DFT results

formula, space group, case, theory, remark, ΔE_sub [eV]
Ca2PtSi, R3m, "Al replacing Pt (Al_{Pt}), 1 in 7", DFT (r2SCAN), doubtful, 1.83
ZrTaMo2S8, P-6m2, "As substituting for S (site 1 of 4), 1 in 32", rev-vdW-DF2, -, 2.33
Mg2BiVO6, Cmcm, "S replacing O (S_{O}) (4-fold site), 1 in 24", hybrid DFT (HSE06), -, 3.17
TiNi2Si3, I4/mmm, "Zn replacing Ni (Zn_{Ni}) (5-fold site), 1 in 16", DFT (r2SCAN), -, 2.79
Hf2ZrVS8, P2/m, "N replacing S (N_{S}) (next to 2 Hf and 1 V), 1 in 16", rVV10, -, 0.76
AgAuS, P21/m, "Te replacing S (Te_{S}), 1 in 12", DFT (LDA), doubtful: it includes the strain energy of another functional's geometry, 0.48
Ag6SiSO8, I41/amd, "Ta replacing Ag (Ta_{Ag}) (5-fold site), 1 in 12", N12, doubtful: it includes the strain energy of another functional's geometry, -1.91
In4N3As, Pmm2, "Ge replacing In (Ge_{In}) (next to 2 N), 1 in 16", DFT (r2SCAN), -, 0.52
V3Co, Pm-3n, "Ca replacing vanadium (Ca_{V}), 1 in 24", DFT (r2SCAN), -, 4.35
W3MoCrN5, P3m1, "Ta replacing W (Ta_{W}) (site 2 of 3), 1 in 12", hybrid DFT (HSE06), doubtful: the cell isn't fully relaxed, -2.85
YPt2Cu, P4/mmm, "Ni substituting for Pt, 1 in 16", DFT (r2SCAN), -, 1.44
Hf8CN4, R-3m, "W replacing Hf (W_{Hf}) (3-fold site), 1 in 32", DFT (r2SCAN), -, 2.09
ordered GaP0.625As0.375, P3m1, "Zn replacing Ga (Zn_{Ga}) (site 2 of 8), 1 in 24", r2SCAN+D3(BJ), -, 0.93
FeSi2, P4/mmm, "Sb replacing Si (Sb_{Si}), 1 in 36", DFT (PBEsol), -, 2.27
ZrAuGa, Pnma, "Pb replacing Ga (Pb_{Ga}), 1 in 8", BEEF-vdW, doubtful: it includes the strain energy of another functional's geometry, 1.71
ordered Si0.5Ge0.1Sn0.4, C2, "Ga replacing Si (Ga_{Si}) (site 5 of 5), 1 in 15", optB88-vdW, doubtful: it includes the strain energy of another functional's geometry, -0.08
NbRh2Al3, P4/mmm, "Zn replacing Al (Zn_{Al}) (8-fold site), 1 in 12", DFT (PBEsol), -, 0.98
ordered Ga0.75Al0.25P, C2221, "Si replacing Ga (Si_{Ga}) (site 1 of 2), 1 in 12", r2SCAN+rVV10, doubtful: it includes the strain energy of another functional's geometry, 1.67
Fe13Ge3, Pm-3m, "Ir replacing Fe (Ir_{Fe}) (site 2 of 4), 1 in 26", MACE-MPA-0 (machine-learned potential), -, 0.26
Ru5Rh2Al7, P2/m, "Fe replacing Rh (Fe_{Rh}), 1 in 4", DFT (PBEsol), -, 1.64
Sr3NBi, P63/mmc, "P replacing N (P_{N}), 1 in 6", hybrid DFT (HSE06), doubtful: it includes the strain energy of another functional's geometry, 0.30
InAlAsSb, P3m1, "Mg replacing In (Mg_{In}) (next to 1 As and 3 Sb), 1 in 8", DFT (PBEsol), -, -0.29
Ni2AuSn4, R-3m, "Pd replacing Au (Pd_{Au}), 1 in 4", DFT (r2SCAN), -, -0.61
Ru3Ir, P63/mmc, "Ni replacing Ru (Ni_{Ru}), 1 in 18", DFT (r2SCAN), -, 0.52
Pt2Si, I4/mmm, "Cu substituting for Si, 1 in 8", DFT (r2SCAN), doubtful: the cell's symmetry or starting geometry may have kept it from a lower structure, 1.52
ZrTi2N3, P-3m1, "P replacing N (P_{N}) (site 2 of 4), 1 in 24", MACE-MPA-0 (machine-learned potential), -, 2.28
Hf2CN, Pmm2, "S replacing N (S_{N}) (site 3 of 4), 1 in 8", MACE-MPA-0 (machine-learned potential), -, 2.22
TiGa2F8, C2/m, "Pb substituting for Ga, 1 in 6", r2SCAN+rVV10, -, 1.53
CuI2O6, P21, "S substituting for O (site 3 of 6), 1 in 24", SevenNet-l3i5 (machine-learned potential), -, 1.76
Ba2MgAg3Zn4, C222, "Al replacing Zn (Al_{Zn}) (site 1 of 3), 1 in 12", DFT (r2SCAN), -, -0.09
B-V2O5, C2/c, "Rh replacing vanadium (Rh_{V}), 1 in 8", SCAN+rVV10, doubtful: it includes the strain energy of another functional's geometry, 6.79
In2Al2PSb3, P1, "Te replacing Sb (Te_{Sb}) (site 1 of 3), 1 in 12", r2SCAN+D3(BJ), -, 0.41